Compound & Symmetry & Case & experiment & Functional & Remark & Result \\
\hline
unsupported (110) nanosheet of 10 cation layers taken from cubic rock-salt AlN (Fm-3m) & - & 2×2 cell, with 2 HF taken up on each face per 46 Å² cell & - & PBEsol on r²SCAN+rVV10 geometries & not checked against measurements & surface energy (mean of both faces, relative to the crystal and free HF at 0 K) 0.75 J/m2; energy relative to the bulk wurtzite (P63mc) phase and free HF at 0 K 314.8 meV per cation; energy of the crystal that it was cut from relative to the bulk wurtzite (P63mc) phase 207.2 meV per cation; energy change from the bare film (per HF taken up, negative if favorable) -3.834 eV \\
a free-standing (211) film of 5 cation layers cut from antipolar orthorhombic (Pbca) Hf0.5Zr0.5O2 & - & indexed on a 10.0 × 5.2 × 5.1 Å cell, Hf and Zr in alternate planes, with 4 × (O replaced by NH) on each face per 90 Å² cell & - & LDA on r²SCAN+rVV10 geometries & not checked against measurements & surface energy (mean of both faces, relative to the crystal and free NH3 and H2O at 0 K) 2.17 J/m2; energy relative to the bulk monoclinic (P21/c) phase and free NH3 and H2O at 0 K 639.3 meV per cation; energy of the crystal that it was cut from relative to the bulk monoclinic (P21/c) phase 26.8 meV per cation; energy change from the bare film (per O replaced by NH, taking up NH3 and giving off H2O, negative if favorable) 0.965 eV \\
Pt & Fm-3m & (331) surface, unreconstructed, vicinal to (111) & Pt (Fm-3m): mean surface energy = 2.28 J/m² (at the melting point) & RPBE on rescaled PBEsol geometries & not checked against measurements & surface energy 1.45 J/m2 \\
free-standing α-Ga$_2$O$_3$ in the corundum structure (R$\bar{3}$c, (10$\bar{1}$0) slab, thickness = 9 cation layers) & - & indexed on a 5.0 × 5.0 × 13.4 Å cell, bare & - & LDA on r²SCAN+rVV10 geometries & not checked against measurements & surface energy (mean of both faces) 1.88 J/m2; energy relative to the bulk β (C2/m) phase 431.6 meV per cation; energy of the crystal that it was cut from relative to the bulk β (C2/m) phase -6.1 meV per cation; magnitude of the difference between its faces' vacuum levels 0.02 eV \\
Rh (rhodium) & #225 & (3 3 $\bar{1}$) surface plane, unreconstructed, vicinal to (110) & - & LDA on rescaled PBEsol geometries & not checked against measurements & surface energy 3.01 J/m2 \\
slab model of the monoclinic HfO$_2$ (111) surface (P21/c, free-standing, 3 cation layers) & - & with 4 × (O replaced by 2 F) on each face per 49 Å² cell & - & one-shot HSE06 on r²SCAN+rVV10 orbitals and geometries & not checked against measurements & surface energy (mean of both faces, relative to the crystal and free HF and H2O at 0 K) -0.69 J/m2; energy relative to the bulk monoclinic (P21/c) phase and free HF and H2O at 0 K -348.7 meV per cation; energy change from the bare film (per O replaced by 2 F, taking up HF and giving off H2O, negative if favorable) -1.535 eV; change in ionisation energy from the bare film (from the bulk band edge, mean of both faces) 2.66 eV \\
free-standing (111)-cut slab of Pbca TiO$_2$ (brookite) containing 4 layers of metal atoms & - & indexed on a 9.2 × 5.4 × 5.1 Å cell, with 7 H2O taken up on each face per 74 Å² cell & - & one-shot HSE06 on r²SCAN+rVV10 orbitals and geometries & the same calculation in r2SCAN+rVV10 missed its lab check & surface energy (mean of both faces, relative to the crystal and free H2O at 0 K) -0.33 J/m2; energy change from the bare film (per H2O taken up, negative if favorable) -0.790 eV \\
freestanding (110)-oriented film of SnO$_2$ in the α-PbO$_2$ structure (Pbcn, 2 cation layers thick) & - & indexed on a 4.7 × 5.7 × 5.2 Å cell, bare & - & LDA on r²SCAN+rVV10 geometries & not checked against measurements & surface energy (mean of both faces) 1.45 J/m2; energy relative to the bulk rutile (P42/mnm) phase 914.8 meV per cation; energy of the crystal that it was cut from relative to the bulk rutile (P42/mnm) phase 36.8 meV per cation; magnitude of the difference between its faces' vacuum levels 0.00 eV \\
Ni (nickel) & #225 & (100) surface, unreconstructed & Ni (Fm-3m): mean surface energy = 2.28 J/m² & r²SCAN+rVV10 on rescaled PBEsol geometries & not checked against measurements & surface energy 2.85 J/m2 \\
freestanding (110)-oriented film of GeO$_2$ in the α-PbO$_2$ structure (Pbcn, 4 cation layers thick) & - & indexed on a 4.3 × 5.3 × 4.8 Å cell, with 3 H2O taken up on each face per 33 Å² cell & - & one-shot HSE06 on r²SCAN+rVV10 orbitals and geometries & the same calculation in r2SCAN+rVV10 missed its lab check & surface energy (mean of both faces, relative to the crystal and free H2O at 0 K) -0.55 J/m2; energy change from the bare film (per H2O taken up, negative if favorable) -1.250 eV \\
Ir (iridium) & #225 & (650) surface, unreconstructed, vicinal to (110) & - & LDA on rescaled PBEsol geometries & not checked against measurements & surface energy 3.57 J/m2 \\
freestanding ZrO$_2$ membrane with (110) faces and 6 cation layers, derived from the centrosymmetric Pbcn polymorph & - & indexed on a 5.0 × 5.6 × 5.2 Å cell, bare, held to its symmetry & - & PBEsol on r²SCAN+rVV10 geometries & not checked against measurements; the Pbcn crystal isn't quite a minimum; keeps its phase only while its symmetry is held & surface energy (mean of both faces) 1.38 J/m2; energy relative to the bulk monoclinic (P21/c) phase 440.8 meV per cation; magnitude of the difference between its faces' vacuum levels 0.00 eV \\
free-standing La$_2$O$_3$ (0001) thin film of 4 cation layers (hexagonal, P-3m1) & - & indexed on a 3.9 × 3.9 × 6.1 Å cell, 2×2 cell, with 3 × (O replaced by NH) on each face per 53 Å² cell & - & HSE06 on r²SCAN+rVV10 geometries & not checked against measurements & surface energy (mean of both faces, relative to the crystal and free NH3 and H2O at 0 K) 2.21 J/m2; energy relative to the bulk hexagonal (P-3m1) phase and free NH3 and H2O at 0 K 920.5 meV per cation; energy change from the bare film (per O replaced by NH, taking up NH3 and giving off H2O, negative if favorable) 1.649 eV \\